## cubic InAl3P4 in P-43m, No. 215, gold dopant on an indium site (AuIn), an ordered alloy
HSE results
remark: spin-orbit coupling matters here, and is left out; less sure for a partly filled d or f shell; the host's gap may be too narrow
(0/+1) donor level above the valence band: 0.25 eV
(0/+1) donor level below the conduction band: 2.15 eV
(-1/0) acceptor level above the valence band: 0.91 eV
(-1/0) acceptor level below the conduction band: 1.49 eV
(-2/-1) double acceptor level above the valence band: 1.35 eV
(-2/-1) double acceptor level below the conduction band: 1.05 eV

## hafnon (hafnium silicate), rhenium dopant on a hafnium site (ReHf)
DD-RSH-CAM results
remark: spin-orbit coupling matters here, and is left out; less sure for a partly filled d or f shell; a charge may not be stable
(-2/-1) double acceptor level above the valence band: 7.75 eV
(-2/-1) double acceptor level below the conduction band: 1.15 eV

## cubic yttrium oxide in Ia-3, No. 206, nitrogen dopant on an oxygen site (NO), net spin 2 μB at charge +3 and 1 μB at charge +2
r²SCAN results
remark: it has rearranged away from the named sites; one charge is never the lowest (negative U); this method missed its lab check
(+2/+3) triple donor level above the valence band: 0.45 eV
(+2/+3) triple donor level below the conduction band: 4.22 eV

## monoclinic arsenic triselenide in P2_1/c, No. 14, cobalt dopant on an arsenic site (CoAs), on the 4e site with 3 Se neighbours at a mean 2.42 Å
r²SCAN+rVV10 with HSE06 band edges results
remark: less sure for a partly filled d or f shell; this method missed its lab check
(0/+1) donor level above the valence band: 0.23 eV
(0/+1) donor level below the conduction band: 1.77 eV
(-1/0) acceptor level above the valence band: 0.70 eV
(-1/0) acceptor level below the conduction band: 1.30 eV